First-principles data

- tetragonal AgAlCd2S4 [#121], start: r²SCAN: G0W0's levels and their symmetry (from r2SCAN, with HSE06's spin-orbit coupling) margin of the class by G0W0 2.77 eV, inversion energy by G0W0 (negative if inverted) 2.77 eV
- cubic GeTe [#225], start: r²SCAN: G0W0's levels and their symmetry (from r2SCAN, with HSE06's spin-orbit coupling) margin of the class by G0W0 0.23 eV, inversion energy by G0W0 (negative if inverted) 0.23 eV
- rhombohedral Sn3SrTe4 [#166], start: HSE06: G₀W₀@HSE06 with spin-orbit coupling margin of the class by G0W0 0.70 eV, inversion energy by G0W0 (negative if inverted) 0.70 eV
- tetragonal SnZn2Zr [#123]: G₀W₀@HSE06 with spin-orbit coupling margin of the class by G0W0 1.81 eV